Relaxed structures from a DFT study of the reaction As(CH3)3(g) → As(CH3)2* + CH3* (dissociative adsorption; As(CH3)2 goes to the As atom and CH3 to the In atom) at two bonded surface atoms (bare In and bare As) on clean InAs(110)

They can include metastable forms and reference structures, such as a clean host or a free molecule. Learned potentials proposed many of the starting structures, and made any amorphous part.

A slab (As31C3H21In30), relaxed in r2SCAN+rVV10 with the first 24 atoms held:
85
Lattice="12.9031 0 0 0 12.1652 0 0 0 27.5" pbc="T T F"
H 0 1.01 6
H 4.301 1.01 6
H 8.602 1.01 6
H 0 7.093 6
H 4.301 7.093 6
H 8.602 7.093 6
H 2.151 3.679 6.18
H 6.452 3.679 6.18
H 10.753 3.679 6.18
H 2.151 9.761 6.18
H 6.452 9.761 6.18
H 10.753 9.761 6.18
In 0 0 7.429
In 4.301 0 7.429
In 8.602 0 7.429
As 2.151 4.562 7.429
As 6.452 4.562 7.429
As 10.753 4.562 7.429
In 0 6.083 7.429
In 4.301 6.083 7.429
In 8.602 6.083 7.429
As 2.151 10.645 7.429
As 6.452 10.645 7.429
As 10.753 10.645 7.429
In 2.15 2.952 9.536
In 6.453 2.955 9.541
In 10.754 2.954 9.539
In 2.157 9.03 9.535
In 6.447 9.028 9.532
In 10.75 9.031 9.535
As -0.001 1.428 9.603
As 4.302 1.431 9.602
As 8.603 1.43 9.603
As 0.001 7.513 9.605
As 4.301 7.501 9.611
As 8.601 7.509 9.606
As 2.151 4.436 11.722
As 6.455 4.436 11.734
As 10.757 4.437 11.73
In 0.003 5.972 11.717
In 4.304 5.964 11.734
In 8.605 5.969 11.72
As 2.151 10.518 11.724
As 6.452 10.513 11.722
As 10.746 10.509 11.729
In 4.305 12.049 11.708
In 12.895 12.04 11.707
In 8.599 12.051 11.713
As 0.004 1.429 13.841
As 4.309 1.445 13.844
As 8.588 1.447 13.848
In 2.155 2.965 13.942
As 0.01 7.512 13.872
As 4.302 7.496 13.871
As 8.6 7.511 13.871
In 2.171 9.037 13.943
In 6.441 9.034 13.942
In 6.44 2.999 13.983
In 10.752 2.951 13.95
In 10.756 9.032 13.955
In 12.901 5.514 15.548
In 0.003 11.631 15.539
In 4.324 11.642 15.533
In 8.628 11.638 15.531
In 8.586 5.533 15.57
In 4.274 5.71 15.785
As 2.139 4.216 16.247
As 10.743 4.244 16.273
As 6.431 4.269 16.296
As 10.764 10.336 16.274
As 2.169 10.357 16.256
As 6.475 10.352 16.251
H 1.609 7.948 18.156
As 3.906 6.917 18.269
H 4.329 9.38 18.536
H 1.515 6.227 18.628
C 2.045 7.167 18.778
H 5.802 8.465 18.9
C 4.724 8.502 19.044
H 3.942 4.616 19.284
H 5.52 5.399 19.476
C 4.443 5.547 19.544
H 1.998 7.457 19.827
H 4.481 8.538 20.106
H 4.168 5.853 20.553
